Calculations on an In atom (with a share of the trapped electrons; neighbours O at 2.12, 2.13 and 2.13 Å; nearest metal Zn at 2.58 Å; 3.79 Å from the defect) at an O vacancy holding one H (charge -1; as H on metal; the missing O was bonded to 1 Ga and 2 Zn; nearest metals Zn at 1.8 Å, Zn at 2.5 Å, Ga at 2.7 Å, Zn at 3.4 Å and Ga at 3.8 Å) in low-density amorphous InGaZnO$_4$ (5.53 g/cm³) with r²SCAN (remark: such values missed their lab check, which had only other elements; a learned potential made the glass; metals trap two of the electrons, and in HSE06 such forms are almost never as stable as charge +1) yield a ¹¹⁵In quadrupolar coupling constant C_Q of -211 MHz and a quadrupole asymmetry parameter η of 0.13.
Calculations on an O vacancy near the SiO$_2$/Si$_{0.75}$Ge$_{0.25}$(110) interface, with Si$_{0.75}$Ge$_{0.25}$ strained to Si (4.7 Å deep in the a-SiO$_2$ layer measured from interface 2, bonded to 2 Si) with HSE (remark: one site in one model; one charge is only metastable; this method missed its lab check; includes rebonding) yield a mass-weighted structural difference between the equilibrium geometries in charge states +2 and 0 of 19.7 amu^½ Å.
Calculations on the reaction star-C4* → CCC* + C* on Ni-terminated δ-Ni2Si(100) (axes b < a < c) (star-C4: three bare carbon atoms around a fourth) with harmonic transition-state theory on RPBE//rev-vdW-DF2 (remark: the surface itself rearranges) yield a log₁₀ of the forward rate constant k$_f$ (s⁻¹) at 200 °C of 4.7, a log₁₀ of the forward rate constant k$_f$ (s⁻¹) at 300 °C of 6.2 and a log₁₀ of the forward rate constant k$_f$ (s⁻¹) at 400 °C of 7.3.
With rev-vdW-DF2, we obtain for Mo(110) with adsorbed CH$_3$NHCH$_2$ (remark: this method missed its lab check) an E$_{form}$ (ref. CH$_4$(g), NH$_3$(g), H$_2$(g)) of 0.63 eV.
With RPBE ΔSCF on r2SCAN+rVV10 geometries, we obtain for a C atom (bonded to 2 F and C, and to O of the surface) of intact adsorbed hexafluorobutadiene on Ir(111)-(2×2)-O (θ = 1/4, fcc sites) (surface coverage 0.98 nm⁻²) (remark: its lab check passed, but had no case like this; at best metastable, as a reacted form is lower; a bond of the surface opens) a C 1s core-level binding energy relative to E$_F$ (calibrated against one experimental peak) of 289.17 eV.
With ωB97M-V//r2SCAN+rVV10, we obtain for the reaction C2F3O2* + H2 → CF3COOH + H* at a full inhibitor layer of CF3COOH (bound by CF3COOH + NH2* → C2O2F3* + NH3; 3.4 per nm²) on non-crystalline Si$_3$N$_4$ with 4.3 surface NH$_2$ and 4.3 surface NH per square nanometer (1.16 nm² of surface per supercell) (remark: r2SCAN+rVV10 missed its lab check on layers' densities and losses; its edge-sharing tetrahedra may be unusually reactive; one patch of a glass that a learned potential made; the slab has a lower form) a barrier height measured from the adsorbed state of 2.23 eV, a saddle-point energy relative to the isolated reactants of 2.10 eV, a reaction energy to the adsorbed products, relative to the separated reactants of 0.33 eV, a reaction energy to the fully separated products, referenced to the separated reactants of 1.16 eV and an energy cost of desorbing the volatile by-product of 0.83 eV.
With PBE0-D3(BJ) on r2SCAN+rVV10 geometries, we obtain for one H2 molecule in amorphous Si$_{40}$O$_{40}$N$_{18}$C$_{10}$H$_{14}$ cell representing SiOCN with 11 at.% H (one simulation cell's bottleneck, Si9N6O3 ring, centered 1.67 Å from the closest atom of the pristine glass, closest contact H···H = 1.83 Å) (remark: not checked against measurements; the glass is a bond-switching model) an E$_a$ for permeation (highest transition state on the easiest route through the glass vs. the free gas) of 0.14 eV and a diffusion barrier (highest point on the lowest-barrier path through the glass, relative to the lowest-energy site) of 0.31 eV.
Calculations on a free-standing ZrO$_2$ slab (parent phase: polar orthorhombic Pca21, orientation: (011), cation layers: 8) (c as the polar axis, biaxial strain of -3%, no adsorbates, positive and negative faces defined by the unrelaxed slab's polarization) with LDA on r2SCAN+rVV10 geometries (remark: not checked against measurements; the film left that phase as it relaxed, and what it became depends on the search) yield a (E$_{slab}$ − N·E$_{bulk}$)/(2A), with E$_{bulk}$ at the same strain as the slab of 1.339 J m⁻², an energy relative to the unstrained bulk monoclinic (P21/c) phase of 436.5 meV per cation and a vacuum level step across the film (positive-polarization side minus negative-polarization side) of 0.01 eV.
Calculations on the dissociation of adsorbed SiH$_3$Cl into adsorbed SiH$_2$Cl and H on F-covered, Si-terminated tetragonal MoSi$_2$(112) (14.5 F nm⁻²) (slab area 1.24 × 10⁻¹⁴ cm² per cell) with rev-vdW-DF2 (remark: this method missed its lab check on clean surfaces' barriers; the layer has a lower arrangement that the search missed; the surface itself rearranges; the layer rearranges into a higher form than its reference, and a lower one may exist; may include a further rebuilding of the surface; it binds differently on the clean surface) yield a difference in gas-referenced transition-state energy between the covered and clean surfaces (covered − clean) of 1.05 eV.
Calculations on an O vacancy in amorphous In-Ga-Zn oxide (In:Ga:Zn = 4:1:1) (174-atom sample no. 7, Fermi level at the conduction band minimum, against ½O2) with r²SCAN (remark: a learned potential made the glass; not checked against measurements; corrected for the glass's own relaxation) yield an E$_{form}$ (q = 0, most stable site) of 2.77 eV.
With HSE06 on r2SCAN geometries, we obtain for an In atom (with a share of the trapped electrons; neighbours O at 2.07, 2.18, 2.21 and 2.30 Å; nearest metal In at 2.97 Å; 4.66 Å from the defect) at interstitial H (charge -1; as a hydroxyl; nearest metals In at 2.4 Å, In at 2.5 Å, In at 2.6 Å, In at 2.8 Å and In at 3.1 Å) in glassy In$_2$O$_3$ (remark: such values missed their lab check, which had only other elements; a learned potential made the glass; the structure isn't a minimum in HSE06; metals trap two of the electrons, and in HSE06 such forms are almost never as stable as charge +1; includes a lasting rearrangement of the glass) a ¹¹⁵In quadrupolar coupling constant C_Q of 382 MHz and a quadrupole asymmetry parameter η of 0.57.
With r2SCAN ΔSCF on r2SCAN+rVV10 geometries, we obtain for a C atom (bonded to H and 2 C) of intact adsorbed acetylacetone (enol) on F/a-Al$_2$O$_3$ at 7.2 F atoms nm⁻² (surface coverage 0.90 nm⁻²) (remark: its lab check passed, but had no case like this; one small patch, and a learned potential made the glass; the surface is metastable, as it has a lower form) a C 1s binding energy (referenced to the vacuum level of the adsorbate-free surface, calibrated to one measured line) of 291.15 eV.
Calculations on the oxidative reaction between the HO$_2$⁻ ion and the Ge–H bond of GeH(SiH$_3$)F–H (model cluster for SiGe) in aqueous medium (stepwise oxidative pathway, 1 M etchant, 3 added explicit waters) with ωB97M-V/SMD//B3LYP-D4 (remark: this method missed its lab check; the change with temperature is unreliable; probably too high, as this functional overestimates saddles with a long O-O bond; ωB97M-V's barriers for Ge and SiGe are far above those from measured etch rates) yield a Δ‡G at 80 °C (greatest increase from the reactants or any preceding local minimum) of 123.5 kJ/mol and a log10(k$_{Eyring}$/s⁻¹) per bond at 80 °C with 1 mol/L etchant of -5.4.
With r2SCAN+rVV10//rev-vdW-DF2, we obtain for the reaction Rh(acac)3(g) + 9 HCHO(g) → Rh(s) + 9/2 C2H4(g) + 15 CO(g) + 21/2 H2(g) (acac: acetylacetonate) (remark: this method missed its lab check, putting depositions too far uphill) a reaction energy without zero-point or thermal corrections of 15.70 eV, a Δ$_r$G at 200 °C, p$_i$ = 1 bar for every gas of -0.56 eV, a Δ$_r$G at 300 °C, p$_i$ = 1 bar for every gas of -3.39 eV and a Δ$_r$G at 400 °C, p$_i$ = 1 bar for every gas of -6.23 eV.
With PBEsol on r2SCAN+rVV10 geometries, we obtain for a shorted capacitor of wurtzite Al0.67Sc0.33N (0001) between Pt(111) electrodes (8 cation planes thick, ordered alloy with zigzag chains of the rarer cation, fcc Pt strained to fit the film, abrupt single-domain model, with 2/3 N added for each outermost cation at its top interface, at the bottom electrode) (remark: the same calculation in r2SCAN+rVV10 missed its lab check; an electrode reconstructed; includes any change in the interface's bonding) a change in electron barrier height on polarisation reversal (pointing away from the electrode minus towards it) of -0.30 eV.
With rev-vdW-DF2, we obtain for CCHCCHCHCC on the (0001) surface of ruthenium precovered with 7.9 oxygen atoms per nm² (slab area 1.02 × 10⁻¹⁴ cm² per cell) a shortest C–Ru bond length between adsorbate and surface of 1.96 Å and a max. C-C bond length (adsorbate) of 1.45 Å.